Simulation summary

We ran HSE06 on the sodium manganese aluminum oxide NaMn3AlO8 in #166 and found that its HSE06 Raman shift of the most intense line above 50 cm⁻¹ is 639 cm^-1, its HSE06 Raman efficiency of the most intense line above 50 cm⁻¹ is 857.7 10⁻⁹ per cm and steradian, its total Raman dS/dΩ (HSE06, non-LO modes with ω > 50 cm⁻¹) is 1718.6 10⁻⁹ per cm and steradian, its integrated intensity of the strongest Raman mode normalized to the total spectral area, calculated with HSE06 is 50 % and its ω_max(Γ) in HSE06 without LO-TO splitting is 675 cm^-1.